DFT results

Ca₂Pt₂Cd (#71) | r2SCAN+SOC (remark: doubtful: it includes the strain energy of another functional's geometry) | enthalpy of formation: -0.9 eV/atom
Cu₂ZnGa₂Se₂S₃ (#8) | DFT-PBEsol | strong optical absorption onset E_onset at 10 μm⁻¹: 1.976 eV | reflectivity R(λ = 589 nm): 30.79 % | real refractive index (589 nm): 3.382 | k at 589 nm: 0.587 | real refractive index (193 nm): 2.163 | k at 193 nm: 2.200
Ga₆P₃As₂Sb (#6), Sb_As⁰ defect (site 1 of 2), 24-atom cell, from the pure elements | DFT-r2SCAN | defect formation energy: 0.7 eV
Co3Ni2 (R-3m), (11-20) surface, 7.3 Å film | DFT-r2SCAN | density of electronic states g(E) within roughly 0.2 eV on either side of the Fermi level: 0.849 states/eV per atom | spin polarisation near the Fermi level: -67.74 % | largest atomic spin magnetic moment: 2.085 Bohr magnetons
D022 vanadium trialuminide, Au_Al defect (site 2 of 2), 1 in 27 | DFT-PBEsol | ΔE_sub: -0.1 eV
ScCuSnS₃ (#36) | r2SCAN+SOC | direction-averaged hole mass m_h (harmonic mean): 1.219 mₑ
SrB₂PtO₆ (#148), Co_B defect, 1 in 8 | DFT-HSE06 (remark: doubtful: two programs disagree under PBEsol) | ΔE_sub: 4.1 eV
Au8Al (I4/mmm) | EAM (force field) | bulk modulus B: 151 GPa
HfTiMoSi₆ (#3), Mo_Hf⁰ defect, 36-atom cell | vdW-DF2 | density of electronic states g(E) within roughly 0.4 eV on either side of the Fermi level: 0.308 states/eV per atom
V₇Ni (#229), Vac_Ni⁰ defect, 32-atom cell, Ni-rich | DFT-HSE06 (remark: doubtful: it includes the strain energy of another functional's geometry) | defect formation energy: 2.3 eV
Nb₂CoRh (#12) | PBEsol+DMFT | largest paramagnetic-state d-shell local moment at long times: 0.282 Bohr magnetons | highest instantaneous on-site magnetic moment of the d electrons: 1.746 Bohr magnetons | quasiparticle mass renormalization: 1.274
MgLaSn (#194) | DFT-HSE06 | density of electronic states g(E) within roughly 0.4 eV on either side of the Fermi level: 0.216 states/eV per atom